| crystal | system | theory | remark | result |
|---|---|---|---|---|
| a-HfO2 (6.7 OH/nm²) | reaction SiMe3(NEt2) → SiMe3* + NEt2* (with one of the surface's OH pulled off it and onto the Si, so that the unit has no bond to the surface; SiMe3(NEt2) = (diethylamino)trimethylsilane), cell footprint 1.19 nm² | optB88-vdW//r²SCAN+rVV10 | not checked against measurements; a product has no bond to the surface, and might desorb; one patch of a glass that a learned potential made | ΔE, separated reactants → adsorbed products -0.68 eV |
| bare Ru(0001) | reaction [C12H28NSi]* + HfCl4 → Cl* + [C12H28NSi]HfCl3* at a full inhibitor layer of (dimethylamino)dimethyl(octyl)silane (bound by SiMe2(nOct)(NMe2) → SiC12H28N* + ½ H2; 1.9 per nm²), less one molecule per cell,, 1.57 nm² cell | rev-vdW-DF2//r²SCAN+rVV10 | not checked against measurements; from a constrained structure, not a true saddle; the reference layer relaxed to a lower form | apparent activation energy relative to the separated reactants 0.45 eV; barrier height measured from the adsorbed state 0.86 eV |
| bare W(110) | reaction Mo(C6H6)2 → Mo(C6H6)* + C6H6* at a full inhibitor layer of butanethiol (bound by BuSH → C4H9S* + ½ H2; 6.1 per nm²), less one molecule per cell,, 1.48 nm² cell, gas at 10 Pa | transition-state theory on r²SCAN+rVV10 | not checked against measurements; from a constrained structure, not a true saddle; the inhibitors move aside, over an unknown barrier; the reference layer relaxed to a lower form; the top may be a constrained point on the way into the layer; with estimated vibrations | log10(ν / s⁻¹) of the reaction out of the adsorbed state at 250 °C 11.9; log10(k/s⁻¹) from the adsorbed state at 250 °C -34.7 |
| clean TiN (100) facet | reaction GaCl3 → GaCl2* + Cl* at a full inhibitor layer of aniline (bound by aniline → C6H6N* + ½ H2; 4.5 per nm²), surface cell area 1.78 nm², p = 10 Pa | transition-state theory on r²SCAN+rVV10 | not checked against measurements; from a constrained structure, not a true saddle; its electronic state is in doubt; other bonds change too; the product can fall back, so it assumes a further step that takes 1 s; the top may be a constrained point on the way into the layer; with estimated vibrations | log10 of the net rate per site in s⁻¹ at 150 °C, ignoring competing reactions -9.0; log10 of the net rate per site in s⁻¹ at 250 °C, ignoring competing reactions -9.6; log10 of the net rate per site in s⁻¹ at 350 °C, ignoring competing reactions -10.1 |